Computed values

PET-MAD-S 1.6 (machine-learned potential) run on orthorhombic Ge3Hf3N8 in Imm2 finished: Hill shear modulus = 92.30 GPa, Young's modulus (Voigt–Reuss–Hill average) = 236.9 GPa, Poisson's ratio (Hill) = 0.283, longitudinal wave velocity of the polycrystalline aggregate = 5.928 km/s, polycrystalline transverse sound velocity = 3.259 km/s, elastic Debye temperature θ_D = 474.9 K
LDA run on orthorhombic Ge2SbS2I3 in Cmcm (remark: doubtful: it includes the strain energy of another functional's geometry) finished: ΔH_f = -0.48 eV per atom